1. Zn2CaO3 [Immm]: RPA@r2SCAN formation enthalpy -2.12 eV per atom
2. KB6 [Pm-3m]: rSCAN near-Fermi-level density of states (DOS, window half-width ≈ 0.2 eV) 0.190 states/eV per atom